{"compound": "orthorhombic CeSe3Yb", "space_group": "Cmcm", "system": "(110) surface plane, 3.8 Å thick film", "method": "DFT (r2SCAN)", "remark": "4f levels left out", "electron affinity (EA) [eV]": 5.26}
{"compound": "tetragonal NiP2Si", "space_group": "P-4m2", "system": "neutral Si vacancy (VSi), 32-atom host supercell, chemical potentials taken from the elemental phases", "method": "SOGGA", "remark": "doubtful: it includes the strain energy of another functional's geometry", "formation energy E_f [eV]": 2.97}
{"compound": "monoclinic AuBr4Rb", "space_group": "P2_1/c", "system": "(001) surface plane, 4.4 Å thick film", "method": "DFT (r2SCAN)", "surface energy σ [J m⁻²]": 0.10}
{"compound": "hexagonal Ga2S3", "space_group": "P6_1", "system": "substitutional Ti on the Ga site (TiGa) (site 1 of 2), substitution level 1/12", "method": "PBEsol+DMFT", "largest long-lived d-shell local moment in the paramagnetic state [μB]": 0.988, "maximum equal-time d-shell moment [μB]": 1.523}
{"compound": "monoclinic Ge2NiRhSi2", "space_group": "Cm", "method": "DFT (r2SCAN)", "atomic volume [Å3/atom]": 15.0}
{"compound": "monoclinic BiCu2O3", "space_group": "P2_1/c", "method": "DFT (r2SCAN)", "atomic volume [Å3/atom]": 13.5}
{"compound": "triclinic Cd4GeO16Sn5", "space_group": "P-1", "system": "neutral O vacancy (VO) (site 2 of 8), 52-atom host supercell, chemical potentials taken from the elemental phases", "method": "DFT (r2SCAN)", "remark": "doubtful: the cell isn't fully relaxed", "formation energy E_f [eV]": 3.67}
{"compound": "orthorhombic H6PtSr2", "space_group": "Cmce", "system": "(110) surface plane, 10.3 Å thick film", "method": "WC", "remark": "doubtful: it includes the strain energy of another functional's geometry", "surface energy σ [J m⁻²]": 0.65}
{"compound": "monoclinic MoReSe6Ta", "space_group": "Cm", "system": "two-dimensional crystal, 2-layer stack", "method": "optB88-vdW", "electron affinity (EA) [eV]": 4.39}
{"compound": "HfTi3Pd2", "space_group": "P4mm", "system": "neutral Pd vacancy (8-fold site), 24-atom cell, from the pure elements", "method": "MS-B86bl", "remark": "doubtful: it includes the strain energy of another functional's geometry", "formation energy E_f [eV]": 2.62}
{"compound": "tetragonal LaMnNP", "space_group": "P4/nmm", "system": "substitutional Ba on the La site (BaLa), substitution level 1/8", "method": "hybrid DFT (HSE06)", "remark": "doubtful: the cell isn't fully relaxed", "density of states within about 0.4 eV of the Fermi energy [states/eV per atom]": 0.142, "spin polarization around the Fermi energy [%]": -11.62, "net μ_spin per cell [μB]": 16.04, "maximum atom-resolved spin moment [μB]": 2.478}
{"compound": "WMo2Se2Te4", "space_group": "P3m1", "system": "S substituting for Te (site 2 of 4), 1 in 28", "method": "HISS", "computed max. energy gap near EF [eV]": 0.946, "computed gap between the highest occupied and lowest unoccupied levels [eV]": 0.946}